Crystal  Space group  System  Functional  Remark  Result
methylated amorphous SiO2 (a model of SiOCH), with 2.8 Si-CH3 and 1.4 OH per nm²  -  tricarbonyl(trimethylenemethane)ruthenium adsorbed on a full inhibitor layer of 1,3-dimethylimidazol-2-ylidene (bound by IMe + H* → C5H9N2*; 0.7 per nm²), 1.45 nm² cell  optB88-vdW//r2SCAN+rVV10  not checked against measurements; one patch of a glass that a learned potential made; the slab may have a lower form  non-dissociative adsorption energy (negative if bound) -0.69 eV
OH/NH-terminated β-Si$_3$N$_4$(0001) (6.0 OH/nm², 6.0 NH/nm²)  -  etch step (*N)2(*NH)Si(OH) + H2O(g) → (*N)2Si(OH)2···*NH2 (H2O adding across the Si-N back bond (to *NH)), A$_{cell}$ = 1.50 nm²  r2SCAN+rVV10  one edge is a state of the slab's back; the surface is metastable, as it has a lower form  vacuum-referenced highest occupied eigenvalue of the slab prior to the step -6.62 eV; slab LUMO energy vs. vacuum before the reaction step -1.99 eV
amorphous InGaZnO$_4$ generated with a cooling rate of 3 K/ps  -  O atom (bonded to 2 In and 1 Ga at 1.83 to 2.12 Å), quenched, defect-free, sample ID 7  LAK on r2SCAN geometries  such values missed their lab check; a learned potential made the glass  ¹⁷O quadrupole coupling C_Q (eQV_zz/h) 4.88 MHz
reaction FeO(OH)$_2$(g) + e⁻ → FeO(OH)⁺(g) + OH⁻(g) + e⁻  -  -  CCSD(T)//ωB97X-D3(BJ)  not checked against measurements; some of this molecule's thresholds have a large triples correction; spin-contaminated  thermodynamic energy threshold E$_{thr}$ at 0 K 10.85 eV
the reactant complex of the gas-phase protolysis SnCl2 + CH3OH → Sn(CH3O)Cl + HCl  -  singlet  ωB97M-V//ωB97X-D3(BJ)  not checked against measurements  H$_{rel}$ (298 K, separated reactants as zero) -74.0 kJ mol⁻¹
W  Im$\bar{3}$m  [111] compression with full transverse and shear relaxation  r²SCAN  past the first instability in r2SCAN  compressive load per unit instantaneous area at 18% axial shortening 171.6 GPa; compressive load per unit instantaneous area at 20% axial shortening 205.2 GPa; compressive load per unit instantaneous area at 22% axial shortening 247.6 GPa; compressive load per unit instantaneous area at 24% axial shortening 302.4 GPa; compressive load per unit instantaneous area at 26% axial shortening 368.6 GPa; compressive load per unit instantaneous area at 28% axial shortening 446.9 GPa
the gas-phase ligand exchange SiCl4 + AlH(CH3)2 → SiHCl3 + Al(CH3)2Cl  -  -  ωB97M-V//ωB97X-D3(BJ)  -  Eckart tunnelling correction κ for the highest-energy TS at 100 °C 0.90; Eckart tunnelling correction κ for the highest-energy TS at 200 °C 0.92; Eckart tunnelling correction κ for the highest-energy TS at 300 °C 0.93; Eckart tunnelling correction κ for the highest-energy TS at 400 °C 0.94
MgPd$_5$P  P4/mmm  Fuchs–Sondheimer p = 0, no grain-boundary scattering, averaged over orientations  RPBE + a Boltzmann size-effect model  not checked against measurements; its bulk resistivity comes from a calculation that missed its lab check  square-wire resistivity at 295 K and 5 nm linewidth 53.7 micro-ohm cm; square-wire resistivity at 295 K and 10 nm linewidth 33.1 micro-ohm cm; square-wire resistivity at 295 K and 20 nm linewidth 22.6 micro-ohm cm; square-wire resistivity at 295 K and 50 nm linewidth 16.3 micro-ohm cm